Simulation summary

[r2SCAN on r2SCAN+rVV10 geometries] amorphous Si₂₈B₆P₄O₇₅ (BPSG, 3 B : 2 P : 14 Si), reaction Si-O + CH3OH → Si-OCH3 + H-O of one molecule with one Si-O bond, bond with the minimum transition-state energy among those sampled (remark: barely checked against measurements; the glass is a bond-switching model; probably about 0.2 eV too low, to judge by coupled cluster on molecules; a higher saddle may lie on the way): barrier to reaction from the molecule's energetically most favourable state beside the bond = 0.66 eV
[harmonic transition-state theory on optB88-vdW//rev-vdW-DF2] CCHCH₂CHCCHCO* fragmentation step giving CHCCHCH₂CHC* + CO* on an Pt(111) slab (remark: the same calculation in rev-vdW-DF2 missed its lab check on barriers): lg(k_fwd/s⁻¹) at 200 °C = 2.8, lg(k_fwd/s⁻¹) at 300 °C = 4.8, lg(k_fwd/s⁻¹) at 400 °C = 6.2, log10 of the reverse reaction rate per site in s⁻¹ at unit coverages and 300 °C = 1.6
[rev-vdW-DF2] (101)-oriented alpha-cristobalite SiO₂ with 4.9 Q3 Si-OH surface sites per nm², band of the Hf-O stretch of O bonded to Hf and Ta (one mode per cell) at the reacting site after the step Ta-O-H* + HfCl4 → Ta-O-HfCl3* + HCl (earlier: TaCl5 binds at O-H and loses Cl as HCl, then H2O replaces the grafted group's Cl with OH, releasing HCl (four times)), lateral cell size 1.6 nm² (remark: not checked against measurements; the product may have lower forms): IR intensity per cell from the dynamic dipole normal to the surface = 53 km/mol
[r²SCAN] non-crystalline In–Ga–Zn oxide with [In]:[Ga]:[Zn] = 2:3:1, Zn atom (neighbours O at 1.85, 1.96 and 2.04 Å; H at 1.65 Å; nearest metal Zn at 2.68 Å; 1.65 Å from the defect) at an O vacancy holding one H (charge +1; as H on metal; the missing O was bonded to 1 In, 1 Ga and 2 Zn; nearest metals Zn at 1.9 Å, Zn at 2.0 Å, Ga at 2.1 Å, In at 2.4 Å and In at 3.3 Å) (remark: such values missed their lab check; a learned potential made the glass): ⁶⁷Zn NMR quadrupolar coupling parameter C_Q = -23.7 MHz, ηQ = 0.64
[r2SCAN+rVV10 on rev-vdW-DF2 geometries] bare RuO2(110), ordered monolayer of the thiol C4H10S (R-SH → RS* + H*, R = butyl, H* on a surface anion) (remark: this kind of calculation missed its lab check; r2SCAN+rVV10's magnetism here may be an artefact; at one density or more, without spin, though the layer may be magnetic): most stable coverage by energy per molecule (among 2.55, 3.4 and 5.1) = 2.55 molecules/nm²
[r2SCAN+rVV10 on rev-vdW-DF2 geometries] bare RuAl(110) surface, ordered monolayer of the thiol C12H26S (R-SH → RS* + ½ H2, R = dodecyl), 2-molecule cell, 3.19 molecules/nm² (remark: this kind of calculation missed its lab check; r2SCAN+rVV10's magnetism here may be an artefact; such changes were mostly too negative): work function shift relative to the uncoated surface = -1.20 eV
[HSE06] α-Al₂O₃ (space group R3̄c, rhombohedral), osmium dopant on an aluminum site (Os_Al), charge +1, spin 1, about C1 symmetry, nucleus: O with 3 Al at 1.85 to 2.00 Å and 1 Os at 1.98 Å, 1.98 Å from the atom with the most spin (remark: not fully relaxed): PAW-sphere p spin population of the atom = 0.041 electrons
[HSE06] w-AlN, platinum dopant on an aluminum site (Pt_Al), charge +2, spin 1/2, about Cs symmetry, nucleus: Al with 4 N at 1.86 to 1.90 Å, 3.23 Å from the atom with the most spin, mean of 2 alike (remark: the isotropic part lacks core polarization): aluminum-27 A-tensor principal value closest to zero = 0.77 MHz, intermediate-magnitude principal value of the ²⁷Al hyperfine tensor = 0.91 MHz, largest-magnitude principal component of A(²⁷Al) = 6.31 MHz
[r2SCAN+rVV10] initially bare Au(100), after adsorbing 5.9 Cl per nm², 1.34 nm² cell: number of broken back bonds per cell = 0
[LAK on r2SCAN geometries] amorphous In-Ga-Zn oxide (In:Ga:Zn = 2:1:3), Ga atom (bonded to 5 O; 3.29 Å from the defect) at two interstitial H from a split H2 (charge 0; as one H on metal and a hydroxyl; the metals nearest to either H are Zn at 1.7 Å, Zn at 1.8 Å, Zn at 2.2 Å, In at 2.6 Å and In at 2.8 Å) (remark: such values missed their lab check; a learned potential made the glass): ⁷¹Ga QCC (C_Q) = -9.9 MHz
[HISS] an O vacancy near the interface of amorphous Al2O3 on monolayer MoS2, 1.5 Å into the amorphous Al2O3 from interface 1, total charge +2, reaction: H in the O vacancy + H on a nearby anion → the vacancy + H2 (remark: one path at one site in one model; may include a change elsewhere in the stack; not checked against measurements): activation energy of the forward reaction = 1.61 eV
[r2SCAN molecular dynamics] bare (1̄11)-oriented monoclinic HfO₂ surface, one impact of a neutral 25 eV Xe atom, along the surface normal, aiming point 0.1 Å from the uppermost Hf atom, trajectory missing O at the top by 1.69 Å and Hf 0.9 Å below the top by 0.10 Å, 0 K slab (remark: one trajectory, not a mean): maximum depth d_max of Xe below the topmost host atom (negative above it) = -0.78 angstrom, closest-approach distance r_min of the projectile to any hafnium atom = 1.89 angstrom, closest-approach distance r_min of the projectile to any oxygen atom = 2.21 angstrom
[rev-vdW-DF2] elementary step CH₃OH* → CH₂OH* + H* on Cl-covered Ru(0001) with 5.9 preadsorbed Cl atoms per nm², simulation cell of 1.02 nm² in the surface plane (remark: this method missed its lab check on clean surfaces' barriers; any barrier to entering the layer is left out): apparent activation energy relative to the gas-phase reactant = -0.01 eV
[r2SCAN ΔSCF on HSE06 geometries] Al₂O₃ on (001) silicon, O atom (bonded to 1 Si at 1.61 Å and 1 Al at 1.76 Å with an angle of 131°; 3.0 Å from the defect's centre; 0.2 Å into the amorphous Al2O3 from the interface) at a Si dangling bond (backed by two Si and one O) with P in place of the Si (charge -1; spin moment 1 μB; 0.8 Å into the Si from the interface) in a stack (remark: atoms' shifts narrowly missed their lab check; one small model of the interface; the mean of any spin-split line; includes a wider rearrangement of the stack): O 1s binding energy shift with respect to the same atom without the defect = -1.20 eV
[r2SCAN molecular dynamics] bare TiN(100), one impact of a neutral 25 eV Ar atom, incident along the normal, aimed at a point 0.1 Å from the highest Ti atom, on a line that passes 0.10 Å from Ti 0.2 Å below the top and 0.10 Å from N 2.2 Å below the top, slab at 0 K, depths below the host's highest atom, negative above it (remark: one trajectory, not a mean): net potential-energy increase ΔEp after 46.1 fs = 16.09 eV, net potential-energy increase ΔEp after 63.2 fs = 13.83 eV, net potential-energy increase ΔEp after 81.1 fs = 10.92 eV, net potential-energy increase ΔEp after 97.6 fs = 7.85 eV, net potential-energy increase ΔEp after 114.8 fs = 9.71 eV, net potential-energy increase ΔEp after 131.7 fs = 10.56 eV
[r2SCAN+rVV10] initially bare 4H-SiC(11-20), after adsorbing 22.4 H per nm², removal of one surface atom as CH4(g), 1.07 nm² cell (remark: not checked against measurements; a rebuilt layer, which a real surface needn't reach; an upper bound): energy cost of removal at the easiest site found, with any ligands abstracted from the surface = 3.19 eV
[r2SCAN+rVV10] bare Cu(111) surface, band of the bend of CH bonded to two C and Cu (mixed with the C-C stretch of CH bonded to two C and Cu; the 4th highest in wavenumber of 8 such; 2 modes per cell) at the reacting site after the step RuCp2 → Ru(C5H5)* + C5H5*, lateral cell size 0.9 nm² (remark: such values missed their lab check in r2SCAN+rVV10; the product may have lower forms): intensity-weighted band centre (harmonic) = 995 cm^-1, harmonic wavenumber with deuterium substituted for hydrogen = 763 cm^-1
[G0W0@r2SCAN + r2SCAN+rVV10 relaxation energies] tetragonal GaAlSb₂ (space group P4̄m2, tetragonal), tungsten dopant on an aluminum site (W_Al), ordered phase of the alloy (remark: spin-orbit coupling matters here, and is left out; less sure for a partly filled d or f shell; a charge may not be stable; not converged with the cell's size; not checked against measurements): (-1/0) defect level above the top of the valence band = 1.08 eV
[r2SCAN+rVV10] one phosphorus atom on suspended defect-free monolayer 1H-MoS₂, transition-state structure for through-plane transport: total spin moment Ms = 1 Bohr magnetons
[harmonic transition-state theory on optB88-vdW//rev-vdW-DF2] reaction Mo((CH3)3CN)2(N(CH3)2)2* → Mo(CH3C(CH2)(CH3)N)((CH3)3CN)(N(CH3)2)2* + H* on Mo(321) precovered with 7.8 H per nm², simulation cell of 1.67 nm² in the surface plane (remark: the same calculation in rev-vdW-DF2 missed its lab check on clean surfaces' barriers; may be too fast, as any rise to the separated fragments isn't counted): lg(k_fwd/s⁻¹) at 200 °C = 6.9, lg(k_fwd/s⁻¹) at 300 °C = 7.9, lg(k_fwd/s⁻¹) at 400 °C = 8.6, log10(sr) at 300 °C, with sr the reactive sticking coefficient without blocking by the layer = 0.0
[RPBE//r2SCAN+rVV10] LiF(100), ligand transfer F* + SiFCl3 → Cl* + SiF2Cl2, which hands Cl to a top Li atom (originally bonded to 5 F), lateral cell area of 1.18 nm² (remark: not checked against measurements): E_ads of the reactant prior to reaction (more negative = stronger binding) = 0.26 eV, reaction energy from the separated reactants to the separated products = -0.02 eV, energy change from the separated reactants to the products as adsorbed, desorption not included = 0.20 eV, reaction energy of the product desorption step = -0.22 eV
[DD-RSH-CAM] zinc-blende ZnSe (space group F4̄3m, cubic), molybdenum dopant on a zinc site (Mo_Zn): maximum stable charge state = 2 e, lowest stable charge state = -1 e
[LAK on r2SCAN geometries] non-crystalline In–Ga–Zn oxide with [In]:[Ga]:[Zn] = 3:2:1, In atom (bonded to 5 O and 1 H; to 5 O without the defect; 2.24 Å from the defect) at an O vacancy holding one H (charge +1; as H on metal; the missing O was bonded to 2 In, 1 Ga and 1 Zn; nearest metals Ga at 1.8 Å, Zn at 2.1 Å, In at 2.2 Å, In at 2.5 Å and In at 3.4 Å) (remark: such values missed their lab check, which had only other elements; a learned potential made the glass): C_Q(¹¹⁵In) = -232 MHz
[LDA on r2SCAN+rVV10 geometries] polar o-phase (Pca21) Hf₀.₅Zr₀.₅O₂ (111) layer between two grounded Pt (111) contacts, 6 cation planes thick, ordered alloy, fcc Pt strained to fit the film, abrupt single-domain model, polarization counted from cubic fluorite, with 1/2 O added and 1/2 H added for each outermost cation at its top interface, polarized away from the top interface (remark: the same calculation in HSE06 missed its lab check; an electrode reconstructed): n-type Schottky barrier with polarisation pointing away from the interface = 2.52 eV, Schottky barrier for electrons ΦBn (P toward the contact) = 2.02 eV, φBp at the interface where P points from the electrode into the film = 1.44 eV, hole barrier Φh at the interface with positive bound polarization charge = 1.94 eV
[r2SCAN+rVV10 on r2SCAN geometries] extra Ir atom in borophosphosilicate glass with 3 B and 2 P per 14 Si, εF = Eg/2, referenced to the VBM (remark: not checked against measurements; the glass is a bond-switching model): charge state with the lowest formation energy = 0.00 e
[harmonic transition-state theory on rev-vdW-DF2] dissociation of Ir(cyclo[C(CH₂)CHCHCHCH])(COD)* into Ir(COD)* and cyclo[C(CH₂)CHCHCHCH]* on the Ir(111) surface, cod: 1,5-cyclooctadiene (remark: this method missed its lab check on barriers; an adsorbate's ring lies on the surface, and has nearly left its metal): lg(k_fwd/s⁻¹) at 200 °C = 9.2, lg(k_fwd/s⁻¹) at 300 °C = 10.0, lg(k_fwd/s⁻¹) at 400 °C = 10.5
[r2SCAN+rVV10] tetragonal (P42/nmc) Hf0.5Zr0.5O2 with Sc on 12.5% of the cation sites and W on 6.25% of the cation sites, stress-free, one quasi-random Hf13Zr13Sc4W2O64 cell (remark: this method missed its lab check; the tetragonal cell is distorted, and is tetragonal only on average): energy referenced to the polar Pca21 structure = 15.0 meV per formula unit
[HSE06 ΔSCF on r2SCAN+rVV10 geometries] bare β-Ga2O3(010), surface O atom (bonded to 4 Ga; 1.6 Å below the adsorbate-free surface's top heavy atom) beside reacted AlMe3 (split into C2H6Al (on Ga and O) and CH3 (on Ga)), coverage 0.73 per nm² (remark: its lab check passed, but had no case like this; the surface is metastable, as it has a lower form; other products may be lower): BE(O 1s) relative to E_vac of the surface prior to adsorption (single-line experimental calibration) = 536.82 eV, oxygen 1s core-electron binding energy shift (ΔCEBE) from the same level in the substrate = 0.53 eV
[rev-vdW-DF2] decomposition of SiH₃N(CH₃)₂* to SiH₂N(CH₃)₂* + H* over silicon-terminated tetragonal WSi₂(112) with preadsorbed bromine (6.4 atoms/nm²), simulation cell of 1.24 nm² in the surface plane (remark: the layer has a lower arrangement that the search missed; the surface itself rearranges; the layer rearranges into a higher form than its reference, and a lower one may exist; DFT didn't follow the whole path): length of the breaking Si-H bond in the transition state = 1.59 angstrom, abs(ν_imag) at the TS, rigid slab = 167 cm^-1, Bader charge on the adsorbate in the transition state (net) = -0.38 e, zero-point vibrational energy correction to the forward reaction barrier = 0.02 eV
[HSE06] rhombohedral MoS₂, calcium dopant on a molybdenum site (Ca_Mo) (remark: a further charge may be stable; a charge may not be stable): lowest stable charge state = -3 e
[r2SCAN+rVV10] low-k organosilicate glass (SiCOH) with a 1:3 CH3:Si ratio (Si₃₀C₁₀O₅₅H₃₀ supercell), reaction Si-O + H2S → Si-SH + H-O of one molecule with one Si-O bond, cleavage of one 1.63 Å bond chosen for a low-lying product, between an attacked Si bonded to 3 O and 1 C and a leaving O bridging 2 Si at an angle of 151° (remark: the glass is a bond-switching model): zero-point contribution to the precursor-state energy (referenced to the gas-phase molecule and pristine glass) = 0.08 eV, ZPE of the transition state minus that of the free gas and the empty glass = 0.01 eV, ZPE correction to the reaction energy (from the gas-phase molecule and pristine glass) = 0.13 eV
[r2SCAN on HSE06 geometries] HfZrO4 (space group Pc), Al on Zr's site next to La on Hf's site, polar orthorhombic phase, Hf and Zr in alternate (001) planes, charge -1, spin 1/2, about C1 symmetry, nucleus: Hf with 7 O at 2.05 to 2.27 Å, 2.11 Å from the atom with the most spin (remark: this charge is never the stable one; the isotropic part lacks core polarization): A_iso(¹⁷⁷Hf) = -20.8 MHz, ¹⁷⁷Hf anisotropic hyperfine parameter b (A∥ = a + 2b) = 0.42 MHz